DFT results

When B at an interstitial site in α-quartz SiO₂ (q = +2, S = 1/2, approximately C1 symmetry) is calculated with DFT-HSE06 (remark: this charge is never the stable one), the total spin population on the B atoms is 0.73 electrons, the total spin population on the O atoms is 0.24 electrons and the total spin population on the Si atoms is 0.03 electrons.
We ran DD-PBE0 on HSE06 geometries on B at an interstitial site in monoclinic HfO₂ in P2₁/c (q = +2, S = 1/2, approximately C1 symmetry) (remark: this charge is never the stable one) and found that its total spin population on the B atoms is 0.50 electrons, its total spin population on the Hf atoms is 0.16 electrons and its total spin population on the O atoms is 0.34 electrons.